Calculated properties

Within r2SCAN+rVV10, Cs₂HfO₃ [Cmcm] is found to have a bulk modulus of 52 GPa.

VTcSi4 [P21/m] was studied in r2SCAN, where its bulk modulus equals 195 GPa.

Mg2NiIr2Ga [Cmcm] was studied in r2SCAN, where its bulk modulus equals 162 GPa.

Within r2SCAN+rVV10, CdP6ON10 [C2/m] is found to have a bulk modulus of 178 GPa.

Within r2SCAN+rVV10, AsP₃ [P2₁/m] is found to have a bulk modulus of 34 GPa.

Cu₃VO₄ [Pnnm] was studied in r2SCAN+U, where its bulk modulus equals 138 GPa.

Within r2SCAN, Na₂Ti₄O₉ [C2/m] is found to have a bulk modulus of 127 GPa.

Within r2SCAN, Hf₆MnOs₅ [Immm] is found to have a bulk modulus of 225 GPa.

Within r2SCAN, LaO(NO3) [Pcca] is found to have a bulk modulus of 55 GPa.

Within r2SCAN+rVV10, PdAl₂Br₈ [C2/m] is found to have a bulk modulus of 11 GPa.

WTeSe [P6₃mc] was studied in r2SCAN+rVV10, where its bulk modulus equals 47 GPa.

Ba₃O₂(O₂) [P4/nmm] was studied in r2SCAN, where its bulk modulus equals 72 GPa.

Within r2SCAN, Ra2Ba2CuAsS3 [P63/mmc] is found to have a bulk modulus of 46 GPa.

Within r2SCAN, SiCH₂ [P3m1] is found to have a bulk modulus of 44 GPa.

Within r2SCAN, MnNi [P2₁/m] is found to have a bulk modulus of 152 GPa.

Within PBEsol, BaAc₄NiS₄ [Cmcm] is found to have a bulk modulus of 63 GPa.

Li₂Cr₂O₇ [Pnma] was studied in r2SCAN+rVV10, where its bulk modulus equals 14 GPa.

Within r2SCAN, beta-Mg₃As₂ is found to have a bulk modulus of 58 GPa.

K₂LaCo₄Ge₄ [I4/mmm] was studied in r2SCAN+rVV10, where its bulk modulus equals 37 GPa.

Ti₂O₃ [Immm] was studied in r2SCAN+U, where its bulk modulus equals 186 GPa. When Ti2O3 (R-3c) is measured, the bulk modulus is 208 GPa.

Within r2SCAN, ReAl₂ [Immm] (spin-restricted) is found to have a bulk modulus of 191 GPa.

Within r2SCAN, Rb₂Ti₂O₅ [P-43m] is found to have a bulk modulus of 29 GPa.

Within r2SCAN, Al₂Mo₃N₆ [P6₃/mcm] is found to have a bulk modulus of 286 GPa.

YCrF₆ [R-3] was studied in r2SCAN, where its bulk modulus equals 11 GPa.

ScNi₄Si [Cccm] was studied in r2SCAN, where its bulk modulus equals 184 GPa.

Cu₄NiGa₃Te₈ [P-4] was studied in r2SCAN, where its bulk modulus equals 56 GPa.

Within r2SCAN, Er₃Zn₆Si₂ [R-3m] is found to have a bulk modulus of 89 GPa.

Within r2SCAN, Ba3PbZrS6 [R-3c] is found to have a bulk modulus of 50 GPa.

Pt6SnTe [I4mm] was studied in r2SCAN, where its bulk modulus equals 182 GPa.

LiTi₅N₆ [C2/m] was studied in r2SCAN, where its bulk modulus equals 264 GPa.

Within r2SCAN, Sc₂ZrRu₂Ag₂ [I4/mmm] is found to have a bulk modulus of 133 GPa.

Within r2SCAN, Be₂TeSe [I-42d] is found to have a bulk modulus of 68 GPa.